Computed values

A surface Ir atom (bonded to 9 Ir, and to Hf of the adsorbate; level with the adsorbate-free surface's top heavy atom) beside intact adsorbed HfCl4 on clean (111) surface of iridium (coverage 0.98 per nm²) was studied in PBEsol ΔSCF on r²SCAN+rVV10 geometries (remark: its lab check passed, but had no case like this), where its core-level Ir 4f7/2 binding energy (from the Fermi level, calibrated to one measured line) equals 60.41 eV and its core-level Ir 4f7/2 binding-energy shift (relative to the substrate's own line) equals -0.40 eV.

Within optB88-vdW//rev-vdW-DF2, SiCl on Si-terminated tetragonal MoSi2(112) in the presence of preadsorbed oxygen (12.1 × 10¹⁴ atoms/cm²) (1.24 nm² cell) (remark: the same calculation in rev-vdW-DF2 missed its lab check on clean surfaces; the surface itself rearranges; the layer rearranges into a lower form than its reference; may include a further rebuilding of the surface) is found to have a formation energy (against SiH4(g), HCl(g) and H2(g)) of -0.43 eV and a change in adsorption energy from the clean surface (positive if weaker) of 0.55 eV.

Within detailed balance with unit sticking on r²SCAN+rVV10//rev-vdW-DF2, C2H2 adsorbate on TaSi2(10-12), Si-terminated (remark: the same calculation in rev-vdW-DF2 missed its lab check on binding energies) is found to have a log10 of the desorption rate constant in s⁻¹ (200 °C) of -12.3, a log10 of the desorption rate constant in s⁻¹ (300 °C) of -7.2 and a log10 of the desorption rate constant in s⁻¹ (400 °C) of -3.6.

Within LC-ωPBE, Si dangling bond back-bonded to two Si and one O near the Al2O3/Si(001) interface (0.6 Å into the Si from interface 1, the upper (001) face of Si against Al2O3, total charge 0, reaction: Si• + H2 → Si-H + H) (remark: one path at one site in one model; the released atom ends up bonded, not free; may include a change elsewhere in the stack; the same calculation in HSE06 missed its lab check) is found to have a forward barrier of 0.86 eV.

Pd segregant at the N-terminated Cu(111)/TiN(111) coincidence interface (substituting for Cu 0.8 Å from the interface plane, one solute atom per 0.66 nm², matched at 4:3 surface cells, rotated by 30°, TiN strained by -2.4% and -2.4%) was studied in DFT (r2SCAN) (remark: not checked against measurements; an idealized interface, with no sites tried inside the TiN), where its segregation energy from a substitutional site in bulk Cu (negative if bound) equals 0.45 eV.

Within ωB97M-V//ωB97X-D3(BJ), the gas-phase dissociative ionization e⁻ + TiCl4(PMe3) → TiCl4 + PMe3⁺ + 2 e⁻ (remark: not checked against measurements) is found to have a thermochemical threshold energy at 0 K of 8.62 eV.

A Mo self-interstitial (Mo_i) in cubic molybdenum (Mo) (#229) (Mo-Mo dumbbell on Mo's site, oriented about ⟨22-1⟩) was studied in DFT (r2SCAN) (remark: not checked against measurements), where its formation energy equals 7.74 eV.

Within PBE0-D3(BJ)/SMD//B3LYP-D4, the aqueous-phase scission of the Si-O linkage by HF in the Si(CH3)(OH)2-OH cluster representing a low-κ SiCOH dielectric (3 further explicit waters, etchant at 1 mol/L, an alternative to the lowest path found, associative path) (remark: this method missed its lab check) is found to have a Gibbs energy barrier at 25 °C (largest rise from the reactants or any minimum reached first) of 76.7 kJ/mol.

The In-Ga pair (In_Si–Ga_Si) in diamond cubic elemental silicon (charge -1, spin 1/2, about C3v symmetry) was studied in PBEsol on HSE06 geometries, where its net spin on all the Ga atoms equals 0.23 electrons, its net spin on all the In atoms equals 0.19 electrons and its net spin on all the Si atoms equals 0.59 electrons.

Within optB88-vdW//r²SCAN+rVV10, the reaction C2H5O* → C2H5* + O* at a full inhibitor layer of ethanol (bound by EtOH → C2H5O* + ½ H2; 5.7 per nm²) on bare Ru(0001) (1.57 nm² cell) (remark: r2SCAN+rVV10 missed its lab check on layers' densities and losses; the products may lie far above their lowest places; the reference surface relaxed to a lower form) is found to have a reaction energy (to the adsorbed products) of 0.39 eV.

Cu impurity in hexagonal molybdenum monophosphide (MoP) (#187) (rich limits set by the pure elements or spontaneous vacancies, ignoring other compounds) was studied in optB86b-vdW on r²SCAN geometries (remark: the same calculation in r2SCAN missed its lab check), where its equilibrium activation energy of diffusion by P vacancies, from its most stable site (Mo-rich) equals 3.68 eV and its equilibrium activation energy of diffusion by P vacancies, from its most stable site (P-rich) equals 6.59 eV.

the dissociation of TiF4* into TiF3* and F* on the Si-terminated C54 TiSi2(111) surface precovered with 17.6 Ti atoms/nm² (1.36 nm² cell) was studied in harmonic transition-state theory on rev-vdW-DF2 (remark: this method missed its lab check on clean surfaces' barriers; the program warned about an electronic state; the saddle has no imaginary mode on a rigid slab; may be too fast, as any rise to the separated fragments isn't counted), where its log10 of the forward rate constant in s⁻¹ (200 °C) equals 11.5, its log10 of the forward rate constant in s⁻¹ (300 °C) equals 11.7 and its log10 of the forward rate constant in s⁻¹ (400 °C) equals 11.9.

Within hybrid DFT (HSE06), amorphous In-Ti oxide (In:Ti = 5:1) (remark: a learned potential made the glass; not checked against measurements) is found to have a share of the lowest empty state on In of 43 %, a share of the lowest empty state on Ti of 2 % and a share of the lowest empty state on O of 55 %.

One NH3 molecule in a-Si4O5N2 (at one cell's bottleneck, in a ring of 6 Si, 1 N and 5 O atoms, centred 1.67 Å from the nearest atom of the undisturbed glass, closest contact H to O 1.78 Å) was studied in PBE0-D3(BJ) on r²SCAN+rVV10 geometries (remark: not checked against measurements; a learned potential made the glass), where its barrier to permeation (highest point of the easiest path through the glass, relative to the free gas) equals 0.94 eV and its barrier to diffusion (highest point of the easiest path through the glass, relative to the lowest site) equals 1.91 eV.

Within ωB97M-V/C-PCM//B3LYP-D4, the aq. reaction producing H2O + GeH3(OOH) from H2O2 + GeH3(OH) (undissociated molecules at 1 mol/L in pure water, no explicit solvent) (remark: checked against only a few measurements) is found to have a Gibbs energy of reaction at 25 °C of 7.1 kJ/mol.

Within hybrid DFT (HSE06), O at an interstitial site in amorphous In-Ga-Zn oxide (In:Ga:Zn = 3:1:2 at. ratio) (at a site where it rests at charge 0 as a peroxide ion, with O bonded to Ga at 1.92 Å, Zn at 1.98 Å, and O bonded to Ga at 2.02 Å, Ga at 2.09 Å) (remark: a learned potential made the glass; not checked against measurements, and a related check on crystals missed; the RPA puts such levels lower in energy; one site in one model) is found to have a transition level below conduction band (0/-2) of 0.57 eV.

The reaction CBr4(g) → CBr3* + Br* (dissociative adsorption; CBr3 goes to the As atom and Br to the Ga atom) at two bonded surface atoms (bare Ga and bare As) on clean GaAs(110) (1.35 nm² cell) was studied in RPBE//r²SCAN+rVV10 (remark: not checked against measurements), where its adsorption energy before reaction (negative if bound) equals 0.42 eV and its reaction energy (from the separated reactants to the product) equals -0.82 eV.

Within HSE06 on r²SCAN geometries, an O atom (bonded to 2 In and 2 Zn; 2.47 Å from the defect) at an O vacancy (charge +2; the missing O was bonded to 1 In and 3 Zn; nearest metals Zn at 2.1 Å, In at 2.2 Å, Zn at 2.7 Å, Zn at 2.8 Å and Ga at 3.3 Å) in reduced-density amorphous InGaZnO4 (ρ = 5.53 g cm⁻³) (remark: such values missed their lab check; a learned potential made the glass) is found to have a quadrupole coupling C_Q of ¹⁷O of 3.55 MHz.

Within B2GP-PLYP-D3(BJ)//ωB97X-D3(BJ), the gas-phase dissociation WO2(OEt)2 → WO2(OEt) + OEt (remark: not checked against measurements; a structure keeps a stray imaginary mode) is found to have a bond dissociation energy at 0 K of 4.76 eV.

an N dangling bond (backed by three Ga) near the interface of SiO2 on the polar faces of GaN (0.8 Å into the GaN from interface 2, the N face, (000-1), of GaN against SiO2, total charge 0, reaction: N• + H2 → N-H + H) was studied in HISS (remark: one path at one site in one model; not checked against measurements), where its energy of the initial state relative to the neutral dangling bond alone and H2 in the gas equals -0.01 eV, its energy of the final state relative to the neutral dangling bond alone and H2 in the gas equals -0.50 eV and its reaction energy from separated reactants to separated products equals -0.50 eV.

gaseous Al(AsH3)⁻ (triplet, anion of: (arsine)aluminium) was studied in PBE0-D3(BJ)//ωB97X-D3(BJ) (remark: the singlet is spin-contaminated, so the true gap is probably about twice this), where its electronic energy of the singlet relative to the triplet equals 0.14 eV.

Within HSE06 on r²SCAN+rVV10 geometries, GaN in the NaCl (B1) structure containing 41.7% scandium on the metal sites (stress-free, one quasi-random Ga28Sc20N48 cell) (remark: the same calculation in r2SCAN+rVV10 missed its lab check) is found to have an energy relative to the wurtzite phase of 257.0 meV per formula unit.

Within DFT-PBEsol, a stack of monoclinic HfO2(010) between Mo(110) electrodes (remark: one small model of the interface) is found to have a number of Bader electrons gained by the electrode per interface area of -1.91 per nm².

An O atom (bonded to 2 In and 1 Ga; 3.42 Å from the defect) at an O vacancy (charge 0; the missing O was bonded to 2 In and 2 Ga; nearest metals Ga at 1.5 Å, Ga at 1.7 Å, In at 2.3 Å, In at 2.4 Å and Ga at 3.4 Å) in amorphous InGaZnO_x (In/Ga/Zn molar ratio 4/1/1) was studied in DFT (r2SCAN) (remark: not checked against measurements; a learned potential made the glass; the structure isn't a minimum in HSE06; with the core hole its sign may differ), where its initial-state O 1s binding-energy shift (relative to its element's mean in the defect-free film) equals -0.79 eV and its initial-state O 1s binding-energy shift (relative to the same atom without the defect) equals 0.12 eV.